DFT results

## YNiP (P-6m2)
r²SCAN results
lightness (L*): 69
a* (CIELAB colour): 11
b* coordinate in CIELAB colour space: 10
CIELAB chroma: 15

## La2TeS2 (P-3m1)
r2SCAN+rVV10 results
shear modulus of elasticity: 25.2 GPa
Young's modulus: 66.2 GPa
negative ratio of transverse to axial strain: 0.31
D_calc: 5.18 g/cm³
incompressibility K: 58.7 GPa
universal anisotropy index (5G_V/GR + KV/KR − 6): 0.52

## Mn4CoRu (Cmmm)
r²SCAN results
imaginary part of the interband dielectric function at 3 eV: 22
imaginary part of the interband dielectric function at 5 eV: 8.3

## Eu3AuO6 (P-1)
r²SCAN results
electron density-of-states effective mass: 16 m0
conduction-band effective DOS at 300 K: 1.7e+21 cm^-3
gap to the next-higher conduction band in the same spin channel: 0.01 eV
absolute energy difference between the majority- and minority-spin conduction band edges: 1.65 eV
effective mass of holes: 2.5 m0
density of states effective mass of holes: 2.8 m0

## SrMg3(P2O7)2 (P21/c)
r²SCAN results
electron m* at 12° relative to [101]: 0.51 m0
electron mass transverse to that direction: 0.49 m0

## CrTa4S8 (P63/mmc)
r²SCAN results
density of states at the Fermi level with spin-orbit coupling: 0.20 per eV per atom
E_coh with spin-orbit coupling: 5.64 eV/atom

## IrPd4Pt4 (I4/mmm)
r²SCAN results
density of states at the Fermi level with spin-orbit coupling: 1.48 per eV per atom

## Fr3MnH5 (I4/mcm)
r2SCAN+rVV10 results
electron density-of-states effective mass: 5.9 m0
conduction-band effective DOS at 300 K: 3.6e+20 cm^-3
gap to the next-higher conduction band in the same spin channel: 0.00 eV
effective mass of holes: 0.68 m0
density of states effective mass of holes: 0.65 m0
effective density of states in the valence band at 300 K: 1.3e+19 cm^-3

## MgFeSn2O6 (P1)
r2SCAN+U results
shear modulus of elasticity: 65.9 GPa
Young's modulus: 174 GPa
negative ratio of transverse to axial strain: 0.32
D_calc: 5.97 g/cm³
incompressibility K: 158 GPa
universal anisotropy index (5G_V/GR + KV/KR − 6): 0.53

## AgHg2InS4 (I-42m)
r2SCAN+rVV10 results
∂Eg/∂p: 20.1 meV/GPa
computed change in band gap per unit volumetric strain: -1.26 eV
computed dE_g^dir/d ln V: -1.26 eV
incompressibility K: 62.4 GPa

## MgZn6Ga8 (R-3)
r²SCAN results
computed energy gap: 0.0 eV

## FeZr2S4 (Cm)
r²SCAN results
net magnetic moment μ: 0.0 Bohr magnetons per atom